DFT results

Within rev-vdW-DF2, the reaction Ir(EtCp)(cod)* → Ir(cod)* + (EtCp)* on Ir(100) (cod: 1,5-cyclooctadiene) (remark: DFT didn't follow the whole path) is found to have a dTS(Ir-C), breaking bond of 2.30 Å, a rigid-slab imaginary frequency at the first-order saddle point, given as a positive number of 33 cm-1, a q_Bader(ads) at the TS of 0.17 e and an E_ZPE(TS) − E_ZPE(IS) of -0.04 eV.

An ordered monolayer of the thiol C11H22S (R-SH → RS* + ½ H2, R = undec-10-enyl) on bare Co(0001) (4.76 molecules per nm², 1 per cell) was studied in rev-vdW-DF2 (remark: this kind of calculation missed its lab check), where its SAM thickness (uncoated surface's top atom to molecules' top atom, H atoms excluded) equals 13.4 Å.

The Ca_Ga–As_N pair in alpha-GaN (in its lowest form at each charge) was studied in DFT-HSE06 (remark: not checked against measurements), where its defect relaxation volume in charge state +1 at EF = E_VBM equals 26.2 Å3, its V_rel (q = +1, EF = CBM) equals 32.3 Å3, its formation energy shift per percent of tensile biaxial (001) strain, q = +1, at EF = EV equals -463 meV/%, its lowest slope of formation energy vs. tensile strain among defect orientations, uniaxial stress along [100], charge +1, Fermi level at the valence band maximum equals -251 meV/% and its maximum strain derivative of the defect formation energy over orientations, uniaxial tension along [100], charge state +1, Fermi level at the VBM equals -31 meV/%.

a 6-atom iron nucleus on the clean AlN(101̄0) surface (lowest form found, unreacted with the surface) was studied in DFT-PBEsol (remark: the same calculation in r2SCAN+rVV10 missed its lab check; a larger cell may hold a lower, longer shape; the flat form isn't level), where its energy per atom to break the cluster up completely into isolated adatoms on the surface equals 1.22 eV, its energy cost of splitting off one atom as an isolated adatom equals 1.30 eV, its energy per atom above the bulk-metal reference equals 1.48 eV, its mean adsorption energy per atom relative to free atoms (positive = exothermic) equals 4.18 eV, its energy to split into supported clusters of 4 and 2 atoms equals 1.59 eV and its energy to split into supported clusters of 3 and 3 atoms equals 2.23 eV.